At the r²SCAN level, a Zn atom (bonded to 4 O; 3.15 Å from the defect) at interstitial H (charge +1; as a hydroxyl; nearest metals Zn at 2.4 Å, Zn at 2.4 Å, Zn at 2.5 Å, In at 2.8 Å and Ga at 2.8 Å) in amorphous In-Ga-Zn oxide (In:Ga:Zn = 1:3:6) (remark: not checked against measurements; a learned potential made the glass; includes a lasting rearrangement of the glass; without the cell's charged background, about 0.2 eV higher per unit of positive charge; with the core hole its sign may differ) shows an initial-state Zn 1s binding energy relative to the average for zinc in the defect-free film of -0.41 eV and a defect-induced initial-state shift in the Zn 1s binding energy of the same atom of -0.16 eV.

At the r²SCAN level, a Zn atom (bonded to 4 O; 2.59 Å from the defect) at an O vacancy with one H 2.1 Å away (charge -1; as H on metal; the missing O was bonded to 1 Ga and 2 Zn; the metals nearest to the vacant site are Ga at 1.4 Å, Zn at 1.7 Å, Zn at 1.7 Å, Zn at 2.9 Å and Ga at 3.2 Å) in a-GaZnO (Ga:Zn = 1:5) (remark: not checked against measurements; a learned potential made the glass; metals trap two of the electrons, and in HSE06 such forms are almost never as stable as charge +1; without the cell's charged background, about 0.2 eV higher per unit of positive charge; with the core hole its sign may differ) shows an initial-state Zn 1s binding energy relative to the average for zinc in the defect-free film of -0.08 eV and a defect-induced initial-state shift in the Zn 1s binding energy of the same atom of -0.16 eV.

At the r²SCAN level, a Zn atom (bonded to 4 O; 3.85 Å from the defect) at interstitial H (charge -1; as a hydroxyl; nearest metals Zn at 2.5 Å, In at 2.5 Å, Zn at 2.5 Å, In at 2.9 Å and Zn at 3.1 Å) in amorphous In-Zn oxide (In:Zn = 2:1) (remark: not checked against measurements; a learned potential made the glass; it may ionize in a larger cell; metals trap two of the electrons, and in HSE06 such forms are almost never as stable as charge +1; without the cell's charged background, about 0.2 eV higher per unit of positive charge; with the core hole its sign may differ) shows an initial-state Zn 1s binding energy relative to the average for zinc in the defect-free film of 0.47 eV and a defect-induced initial-state shift in the Zn 1s binding energy of the same atom of 0.06 eV.

According to r²SCAN, a Zn atom (bonded to 4 O; 3.66 Å from the defect) at an O vacancy holding two H (charge +2; as one H on metal and a hydroxyl; the missing O was bonded to 1 Ga and 2 Zn; nearest metals Ga at 1.7 Å, Zn at 2.1 Å, Zn at 2.1 Å, Zn at 2.9 Å and Zn at 3.8 Å) in amorphous Ga-Zn oxide (Ga:Zn = 1:1) (remark: not checked against measurements; a learned potential made the glass; without the cell's charged background, about 0.2 eV higher per unit of positive charge; with the core hole its sign may differ) has an initial-state Zn 1s binding energy relative to the average for zinc in the defect-free film of 0.19 eV and a defect-induced initial-state shift in the Zn 1s binding energy of the same atom of 0.06 eV.

According to r²SCAN, a Zn atom (bonded to 4 O; 3.59 Å from the defect) at interstitial H (charge -1; as a hydroxyl; nearest metals Zn at 2.5 Å, Zn at 2.5 Å, Zn at 2.5 Å, Zn at 2.6 Å and Zn at 3.1 Å) in amorphous In-Zn oxide (In:Zn = 1:5) (remark: not checked against measurements; a learned potential made the glass; it may ionize in a larger cell; metals trap two of the electrons, and in HSE06 such forms are almost never as stable as charge +1; without the cell's charged background, about 0.2 eV higher per unit of positive charge; with the core hole its sign may differ) has an initial-state Zn 1s binding energy relative to the average for zinc in the defect-free film of -0.28 eV and a defect-induced initial-state shift in the Zn 1s binding energy of the same atom of -0.17 eV.

At the r²SCAN level, a Zn atom (bonded to 4 O; 3.58 Å from the defect) at interstitial H (charge +1; as a hydroxyl; nearest metals Zn at 2.4 Å, Ga at 2.5 Å, In at 2.7 Å, In at 2.7 Å and In at 3.0 Å) in amorphous 5:1:6 indium-gallium-zinc oxide (remark: not checked against measurements; a learned potential made the glass; includes a lasting rearrangement of the glass; without the cell's charged background, about 0.2 eV higher per unit of positive charge; with the core hole its sign may differ) shows an initial-state Zn 1s binding energy relative to the average for zinc in the defect-free film of -0.17 eV and a defect-induced initial-state shift in the Zn 1s binding energy of the same atom of -0.13 eV.

At the r²SCAN level, a Zn atom (bonded to 4 O; 3.42 Å from the defect) (the higher in shift of 2 such) at an O vacancy holding one H (charge -1; as H on metal; the missing O was bonded to 4 Zn; nearest metals Zn at 1.8 Å, Zn at 1.8 Å, Zn at 2.0 Å, Zn at 2.1 Å and Zn at 2.9 Å) in a-InZnO (In:Zn = 1:2) (remark: not checked against measurements; a learned potential made the glass; it may ionize in a larger cell; metals trap two of the electrons, and in HSE06 such forms are almost never as stable as charge +1; without the cell's charged background, about 0.2 eV higher per unit of positive charge; with the core hole its sign may differ) shows an initial-state Zn 1s binding energy relative to the average for zinc in the defect-free film of 0.22 eV and a defect-induced initial-state shift in the Zn 1s binding energy of the same atom of -0.03 eV.

According to r²SCAN, a Zn atom (bonded to 4 O; 3.64 Å from the defect) at an O vacancy (charge +2; the missing O was bonded to 4 Zn; nearest metals Zn at 1.9 Å, Zn at 2.1 Å, Zn at 2.4 Å, Zn at 2.9 Å and Zn at 2.9 Å) in a-InZnO (In:Zn = 1:3) (remark: not checked against measurements; a learned potential made the glass; without the cell's charged background, about 0.2 eV higher per unit of positive charge; with the core hole its sign may differ) has an initial-state Zn 1s binding energy relative to the average for zinc in the defect-free film of -0.34 eV and a defect-induced initial-state shift in the Zn 1s binding energy of the same atom of -0.11 eV.

At the r²SCAN level, a Zn atom (bonded to 4 O; 4.00 Å from the defect) at an O vacancy with one H 2.1 Å away (charge -1; as H on metal; the missing O was bonded to 1 Ga and 2 Zn; the metals nearest to the vacant site are Ga at 1.5 Å, Zn at 1.6 Å, Zn at 1.9 Å, Ga at 3.3 Å and Zn at 3.4 Å) in amorphous 1:1:4 indium-gallium-zinc oxide (remark: not checked against measurements; a learned potential made the glass; it may ionize in a larger cell; metals trap two of the electrons, and in HSE06 such forms are almost never as stable as charge +1; without the cell's charged background, about 0.2 eV higher per unit of positive charge; with the core hole its sign may differ) shows an initial-state Zn 1s binding energy relative to the average for zinc in the defect-free film of -0.20 eV and a defect-induced initial-state shift in the Zn 1s binding energy of the same atom of -0.01 eV.

According to r²SCAN, a Zn atom (bonded to 4 O; 3.67 Å from the defect) at an O vacancy with one H 2.2 Å away (charge -1; as H on metal; the missing O was bonded to 1 In and 3 Zn; the metals nearest to the vacant site are Zn at 1.5 Å, In at 1.9 Å, Zn at 2.4 Å, Zn at 2.5 Å and Zn at 3.7 Å) in amorphous 2:1:2 indium-gallium-zinc oxide (remark: not checked against measurements; a learned potential made the glass; metals trap two of the electrons, and in HSE06 such forms are almost never as stable as charge +1; without the cell's charged background, about 0.2 eV higher per unit of positive charge; with the core hole its sign may differ) has an initial-state Zn 1s binding energy relative to the average for zinc in the defect-free film of -0.06 eV and a defect-induced initial-state shift in the Zn 1s binding energy of the same atom of 0.04 eV.